Calculated properties

Crystal; Symmetry; Case; Theory; Result
TaRh2Al; P4/mmm; (110) surface, 8.1 Å film; r2SCAN+SOC; work function 4.64 eV
FrKAg2Te2; No. 164; substitutional chlorine on the tellurium site (ClTe), 1 of 8 replaced; PET-MAD-S 1.6 (machine-learned potential); energy of substitution 0.02 eV
Sc4TiIn5; No. 123; (110)-oriented surface, 8.8 Å slab; DFT-PBEsol; "DOS within ~0.2 eV of E_F 1.043 states/eV per atom; degree of spin polarisation around E_F 1.35 %; largest on-site spin moment 0.472 Bohr magnetons"
Zr2TiNbN4; No. 187; (11-20)-oriented surface, 4.6 Å slab; BEEF-vdW; work function 3.81 eV
ScTeI; -; two-dimensional structure; DFT (r2SCAN); "cell parameter a 4.112 Å; b 5.834 Å; out-of-plane distance between the outermost atoms 6.359 Å"
Ca2GeS4; No. 70; (001)-oriented surface, 3.8 Å slab; hybrid DFT (HSE06); EA 3.10 eV
Ba2Pd6GeAs; No. 166; -; SevenNet-0 (machine-learned potential); formation energy per atom -0.72 eV per atom
Pt4B; No. 166; -; vdW-DF3-opt2; DOS within ~0.2 eV of E_F 0.653 states/eV per atom